Simulation summary

crystal; symmetry; theory; mean density of states in a window of roughly ±0.4 eV centred on E_F [states/eV per atom]
Ru3Al5; P4/mmm; GGA-PBEsol; 0.252